Calculated properties

## 4H-SiC (space group P63mc), B on Si's site next to interstitial O, in its lowest form at each charge
DD-r2SCAN results
remark: not checked against measurements
minimum principal component of the elastic dipole tensor, charge state -1, Fermi level at the valence band maximum (positive for expansion): -4.1 eV
second-largest principal value of the elastic dipole tensor P<sub>ij</sub> at q = -1 with the Fermi level at the valence band edge (positive sign for expansion): -3.6 eV
largest eigenvalue of the defect force-dipole tensor at charge -1, with the Fermi level at the valence band edge (positive when the defect expands the lattice): 22.1 eV

## monoclinic HfO<sub>2</sub> (space group P2<sub>1</sub>/c), (F<sub>i</sub> + Ti<sub>Hf</sub>) complex, most stable geometry for each charge state
DD-r2SCAN results
remark: the supercell may bias an open shell's anisotropy; not checked against measurements
minimum principal component of the elastic dipole tensor, charge state -2, Fermi level at the valence band maximum (positive for expansion): -1.8 eV
second-largest principal value of the elastic dipole tensor P<sub>ij</sub> at q = -2 with the Fermi level at the valence band edge (positive sign for expansion): 3.0 eV
largest eigenvalue of the defect force-dipole tensor at charge -2, with the Fermi level at the valence band edge (positive when the defect expands the lattice): 6.7 eV